crystal, symmetry, theory, remark, formation energy referenced to the C2/m phases of Fe₂Ir₄Pt₃ and Fe₂Rh₄Pt₃ [meV per atom]
Fe2Ir2Rh2Pt3, Cm, DFT-LDA, not the ground state; doubtful: it includes the strain energy of another functional's geometry, -5.255